{"formula": "Zr5ZnAl4", "sg": "P4/mmm", "xc": "r²SCAN", "mean Bader atomic volume of zirconium [Å³]": 17.5, "mean Bader atomic volume of zinc [Å³]": 19.7, "mean Bader atomic volume of aluminum [Å³]": 20.9}
{"formula": "zinc indium telluride", "sg": "P-42m", "xc": "r2SCAN+rVV10", "mean Bader atomic volume of zinc [Å³]": 17.4, "mean Bader atomic volume of indium [Å³]": 24.4, "mean Bader atomic volume of tellurium [Å³]": 42.0}
{"formula": "C14H9Cl2NO5", "sg": "P-1", "xc": "r2SCAN+rVV10", "mean Bader atomic volume of carbon [Å³]": 9.7, "mean Bader atomic volume of hydrogen [Å³]": 6.2, "mean Bader atomic volume of oxygen [Å³]": 15.8, "mean Bader atomic volume of nitrogen [Å³]": 7.5, "mean Bader atomic volume of chlorine [Å³]": 28.8}
{"formula": "Y3CO2", "sg": "Immm", "xc": "r²SCAN", "mean Bader atomic volume of yttrium [Å³]": 13.8, "mean Bader atomic volume of carbon [Å³]": 18.7, "mean Bader atomic volume of oxygen [Å³]": 14.2}